{"formula": "charge-compensated Mg-doped tetragonal HfO2 (P42/nmc) with Mg on 3.12% of cation sites and vacancies on 1.56% of O sites", "case": "clamped to the polar phase's (111) plane at -3% biaxial strain, in its own lowest orientation, one quasi-random Hf31MgO63 cell", "xc": "r²SCAN", "remark": "not checked against measurements; the tetragonal cell is distorted, and is tetragonal only on average", "shortest edge of the pseudocubic cell [Å]": 5.115, "middle edge of the pseudocubic cell [Å]": 5.121, "longest edge of the pseudocubic cell [Å]": 5.255}
{"formula": "vacancy-compensated Ca-doped HfO2 in the antipolar Pbca structure, 3.12% Ca on cation sites, 1.56% V_O on O sites", "case": "clamped to the polar phase's (111) plane at -3% biaxial strain, in its own lowest orientation, one quasi-random Hf31CaO63 cell", "xc": "r²SCAN", "remark": "not checked against measurements", "shortest edge of the pseudocubic cell [Å]": 4.963, "middle edge of the pseudocubic cell [Å]": 5.035, "longest edge of the pseudocubic cell [Å]": 5.181}
{"formula": "gadolinium and silicon co-doped monoclinic HfO2 (P21/c) on 12.5% and 6.25% of cation sites respectively, with 3.12% of O sites vacant for charge compensation", "case": "stress-free, one quasi-random Hf26Gd4Si2O62 cell", "xc": "HSE06", "remark": "not checked against measurements", "shortest edge of the pseudocubic cell [Å]": 5.188, "middle edge of the pseudocubic cell [Å]": 5.236, "longest edge of the pseudocubic cell [Å]": 5.365}
{"formula": "monoclinic (P21/c) Hf0.5Zr0.5O2 with Sm on 6.25% of the cation sites and compensating vacancies on 1.56% of the O sites", "case": "stress-free, one quasi-random Hf15Zr15Sm2O63 cell", "xc": "LDA", "remark": "not checked against measurements", "shortest edge of the pseudocubic cell [Å]": 5.112, "middle edge of the pseudocubic cell [Å]": 5.171, "longest edge of the pseudocubic cell [Å]": 5.267}